Bi25O35(AsO4) [P1] by r2SCAN meta-GGA → As 4p orbital occupancy per atom 1.2, mean energy of the filled arsenic 4p states measured from the Fermi level -7.87 eV, O 2p orbital occupancy per atom 4.8, mean energy of the filled oxygen 2p states measured from the Fermi level -5.25 eV
Ti$_6$ZnSb [Pm$\bar{3}$] by r2SCAN meta-GGA → average volume per atom 17 Å³ per atom
MgFeIrO6 [P-31c] by r2SCAN+U → ⟨V$_{Bader}$⟩(Mg) 4.3 Å³, ⟨V$_{Bader}$⟩(Fe) 7.7 Å³, ⟨V$_{Bader}$⟩(Ir) 10.0 Å³, ⟨V$_{Bader}$⟩(O) 11.8 Å³
mitrofanovite Pt$_3$Te$_4$ by r2SCAN+rVV10 → real dielectric function ε$_1$(633 nm) -7.6, imaginary part of the dielectric function at 633 nm 28
Ca$_2$MnN$_2$ [C2/m] by r2SCAN meta-GGA → modulus of elasticity in shear 49.8 GPa, Young's modulus of elasticity 125 GPa, Poisson's ratio 0.25, crystallographic density D$_x$ 3.48 g/cm^3, bulk modulus −V(∂P/∂V) 84.0 GPa, A^U 0.30
U$_2$O$_2$IBr [P4mm] by r2SCAN+rVV10 → ⟨V$_{Bader}$⟩(U) 20.3 Å³, ⟨V$_{Bader}$⟩(O) 12.0 Å³, ⟨V$_{Bader}$⟩(I) 39.4 Å³, ⟨V$_{Bader}$⟩(Br) 31.8 Å³
NaLiTeS3 [P21/m] by r2SCAN meta-GGA → ⟨V$_{Bader}$⟩(Na) 9.3 Å³, ⟨V$_{Bader}$⟩(Li) 3.7 Å³, ⟨V$_{Bader}$⟩(Te) 20.0 Å³, ⟨V$_{Bader}$⟩(S) 33.8 Å³
La4Sb3O4 [Amm2] by r2SCAN meta-GGA → interband ε$_2$ at 0.5 eV 28, interband ε$_2$ at 0.75 eV 24, interband ε$_2$ at 1 eV 5.2, interband ε$_2$ at 1.25 eV 1.9, interband ε$_2$ at 1.5 eV 1.2, interband ε$_2$ at 2 eV 2.9
CuPdO$_2$ [Pmna] by r2SCAN meta-GGA → magnetic moment per atom 0.0 μB/atom
C$_{26}$H$_{32}$N$_8$O$_6$S$_2$ [P$\bar{1}$] by r2SCAN+rVV10 → formation energy from the elements -0.2 eV atom⁻¹
Zr$_2$BeP [P2$_1$/m] by r2SCAN meta-GGA → average interband contribution to Im(ε) in the 800–2500 nm range 21
La$_5$Ru$_2$ [C2/c] by r2SCAN meta-GGA → modulus of elasticity in shear 14.1 GPa, Young's modulus of elasticity 37.8 GPa, Poisson's ratio 0.34, crystallographic density D$_x$ 7.06 g/cm^3, bulk modulus −V(∂P/∂V) 39.2 GPa, A^U 0.37